Simulation summary

1. the gas-phase reaction Al(CH3CH(CH3)O)(CH3)2 → AlH(CH3)2 + CH3C(CH3)O: CCSD(T)//PBE0-D3(BJ) (remark: the same calculation in ωB97M-V missed its lab check on main-group barriers; the saddle lies below the separated products) transition-state enthalpy relative to reactants at 298 K, one step 141.9 kJ mol⁻¹
2. gas-phase reaction MoCp2H2 + NH3 → MoCp2H(NH2) + H2: ωB97M-V//PBE0-D3(BJ) (remark: not checked against measurements; the barrier from the reactants' complex may be much higher) one-step activation enthalpy at 298 K relative to the separated reactants 278.9 kJ mol⁻¹, ΔG‡ (298 K, 1 bar), one step, relative to separated reactants 318 kJ mol⁻¹, ΔG‡ (500 K, 1 bar), one step, relative to separated reactants 346 kJ mol⁻¹, ΔG‡ (700 K, 1 bar), one step, relative to separated reactants 373 kJ mol⁻¹
3. gas-phase reaction Ta(NtBu)(OtBu)3 → Ta(NtBu)(OH)(OtBu)2 + Me2C=CH2: ωB97M-V//PBE0-D3(BJ) (remark: not checked against measurements) H_TS − H_reactants at 298 K, single step 239.5 kJ mol⁻¹, activation Gibbs energy ΔG‡ at 298 K and 1 bar for a single step 232 kJ mol⁻¹, activation Gibbs energy ΔG‡ at 500 K and 1 bar for a single step 227 kJ mol⁻¹, activation Gibbs energy ΔG‡ at 700 K and 1 bar for a single step 222 kJ mol⁻¹
4. the gas-phase reaction GaCl2(O2CH) → GaHCl2 + CO2: CCSD(T)//PBE0-D3(BJ) (remark: not checked against measurements) H_TS − H_reactants at 298 K, single step 167.5 kJ mol⁻¹
5. gas-phase reaction AlH2(tBu) → AlH3 + Me2C=CH2: ωB97M(2)//PBE0-D3(BJ) (remark: the same calculation in ωB97M-V missed its lab check) H_TS − H_reactants at 298 K, single step 122.5 kJ mol⁻¹
6. gas-phase reaction SiH3(StBu) → SiH2 + tBuSH: CCSD(T)//PBE0-D3(BJ) (remark: not checked against measurements; the saddle lies below the separated products) H_TS − H_reactants at 298 K, single step 254.4 kJ mol⁻¹
7. the gas-phase reaction Ti(OMe)3(OiPr) → Ti(OH)(OMe)3 + propene: ωB97M-V//PBE0-D3(BJ) (remark: not checked against measurements) H_TS − H_reactants at 298 K, single step 245.8 kJ mol⁻¹, activation Gibbs energy ΔG‡ at 298 K and 1 bar for a single step 246 kJ mol⁻¹, activation Gibbs energy ΔG‡ at 500 K and 1 bar for a single step 246 kJ mol⁻¹, activation Gibbs energy ΔG‡ at 700 K and 1 bar for a single step 245 kJ mol⁻¹
8. gas-phase reaction Al(CH3)3 + SiCl(OSiH3)3 → Al(CH3)2Cl + Si(CH3)(OSiH3)3, second reactant: a molecular model of a chloride; surface modeled: silica: ωB97M-V//ωB97X-D3(BJ) (remark: not checked against measurements) enthalpy barrier at 298 K with respect to the free reactants on the singlet potential energy surface 64.8 kJ mol⁻¹
9. the gas-phase abstraction SiH(CH3)3 + H → Si(CH3)3 + H2: ωB97M-V//ωB97X-D3(BJ) (remark: this method missed its lab check on activation energies; a lower saddle may exist) ΔH‡(298 K) relative to separated reactants on the doublet surface 11.0 kJ mol⁻¹
10. gas-phase reaction C6H5NH2 + cyclo[NHSiH2NHSiH2] → C6H5NHSiH2NHSiH2NH2, second reactant: a molecular model of a silazane ring of two Si; surface modeled: silicon nitride: ωB97M-V//ωB97X-D3(BJ) (remark: not checked against measurements; a structure keeps a stray imaginary mode) enthalpy barrier at 298 K with respect to the free reactants on the singlet potential energy surface 64.4 kJ mol⁻¹
11. gas-phase reaction RuCp2 + Si(OH)4 → Ru(OSi(OH)3)Cp + CpH, second reactant: a molecular model of a silanol, in a model with no Si-H; surface modeled: silica: PW6B95-D3(BJ)//ωB97X-D3(BJ) (remark: not checked against measurements; the saddle lies below the separated products) enthalpy barrier at 298 K with respect to the free reactants on the singlet potential energy surface 188.8 kJ mol⁻¹
12. gas-phase reaction SiCl(CH3)3 + SiH3NHSiH3 → Si(CH3)3(N(SiH3)2) + HCl, second reactant: a molecular model of an imide bridge; surface modeled: silicon nitride: r²SCAN-D4//ωB97X-D3(BJ) (remark: not checked against measurements) enthalpy barrier at 298 K with respect to the free reactants on the singlet potential energy surface 119.9 kJ mol⁻¹
13. metathesis reaction TiI4 + Si2H6 → TiHI3 + SiH3SiH2I in the gas phase: CCSD(T)//ωB97X-D3(BJ) (remark: not checked against measurements; its basis overbinds saddles with such heavy atoms, so the barrier is probably too low) enthalpy barrier at 298 K with respect to the free reactants on the singlet potential energy surface 104.0 kJ mol⁻¹
14. gas-phase reaction BiCl3 + H2O → BiCl2(OH) + HCl: PBE0-D3(BJ) (remark: not checked against measurements; the saddle lies below the separated products; the barrier from the reactants' complex may be much higher) one-step activation enthalpy at 298 K relative to the separated reactants 32.0 kJ mol⁻¹, ΔS^‡ of the elementary step at 298 K and 1 bar, vs. separated reactants -138 J/(mol K)
15. metathesis reaction MoO2Cl2 + SiH2I2 → MoO2ClI + SiH2ClI in the gas phase: PBE0-D3(BJ)//ωB97X-D3(BJ) (remark: not checked against measurements) enthalpy barrier at 298 K with respect to the free reactants on the singlet potential energy surface 82.1 kJ mol⁻¹
16. NbBr5 + HCOOH → Nb(HCOO)Br4 + HBr (gas-phase protonolysis): ωB97M-V//ωB97X-D3(BJ) (remark: this method missed its lab check on activation energies) enthalpy barrier at 298 K with respect to the free reactants on the singlet potential energy surface -2.9 kJ mol⁻¹
17. gas-phase reaction cyclo[C(CH3)(SiCl3)CHCHCHCH] → cyclo[C(CH2)CHCHCHCH] + SiHCl3: RPBE//PBE0-D3(BJ) (remark: the same calculation in ωB97M-V missed its lab check on main-group barriers) transition-state enthalpy relative to reactants at 298 K, one step 295.2 kJ mol⁻¹
18. bimolecular oxidative-addition reaction between Pt(CH3)2(CO)2(g) and NH3(g) producing PtH(CH3)2(NH2)(CO)2(g): CCSD(T)//ωB97X-D3(BJ) (remark: the same calculation in ωB97M-V missed its lab check on activation energies; its basis overbinds saddles with such heavy atoms, so the barrier is probably too low) enthalpy barrier at 298 K with respect to the free reactants on the singlet potential energy surface 265.4 kJ mol⁻¹
19. the gas-phase protolysis SiH2Cl2 + H2O2 → SiHCl2OOH + H2: PW6B95-D3(BJ)//ωB97X-D3(BJ) (remark: the same calculation in ωB97M-V missed its lab check on activation energies) enthalpy barrier at 298 K with respect to the free reactants on the singlet potential energy surface 126.2 kJ mol⁻¹
20. gas-phase reaction MoCl5 + SiH4 → MoHCl4 + SiH3Cl: CCSD(T)//PBE0-D3(BJ) (remark: not checked against measurements) one-step activation enthalpy at 298 K relative to the separated reactants 52.9 kJ mol⁻¹
21. gas-phase reaction between SiH2Cl2 and SiF2 yielding the insertion product SiHCl2SiHF2: PBE0-D3(BJ)//ωB97X-D3(BJ) (remark: the same calculation in ωB97M-V missed its lab check on activation energies) enthalpy barrier at 298 K with respect to the free reactants on the singlet potential energy surface 85.0 kJ mol⁻¹
22. gas-phase reaction HN(CH3)2 + cyclo[OSiH2OSiH2OSiH2OSiH2] → CH3N(CH3)SiH2OSiH2OSiH2OSiH2OH, second reactant: a molecular model of a siloxane ring of four Si; surface modeled: silica: r²SCAN-D4//ωB97X-D3(BJ) (remark: not checked against measurements) enthalpy barrier at 298 K with respect to the free reactants on the singlet potential energy surface 77.5 kJ mol⁻¹
23. gas-phase protolysis Ni(CH2CHCH2)Cp + N2H4 → Ni(NH2NH)Cp + CH3CHCH2: PBE0-D3(BJ)//ωB97X-D3(BJ) (remark: the same calculation in ωB97M-V missed its lab check on activation energies) enthalpy barrier at 298 K with respect to the free reactants on the singlet potential energy surface 58.0 kJ mol⁻¹
24. the gas-phase reaction Ti(OEt)4 + NH3 → Ti(NH2)(OEt)3 + EtOH: ωB97M(2)//PBE0-D3(BJ) (remark: not checked against measurements; the saddle lies below the separated products; the barrier from the reactants' complex may be much higher) one-step activation enthalpy at 298 K relative to the separated reactants 52.7 kJ mol⁻¹